{"formula": "F at the Σ9 (114)[1-10] symmetric tilt grain boundary in fcc Cu", "case": "one solute atom per 1.08 nm²", "xc": "r2SCAN", "remark": "not checked against measurements", "free-surface segregation energy from a substitutional site in bulk Cu (negative if bound) (solute left where the cleavage finds it) [eV]": -2.32}